Simulation summary

Task: estimate the DFT-r2SCAN result for Sc4SeS5 (C2/m).
Answer: magnetic moment 0.0 μB/atom

Task: estimate the DFT-r2SCAN result for hexagonal Y3Sc3MoSb2 (P-62m).
Answer: formation energy -0.7 eV/atom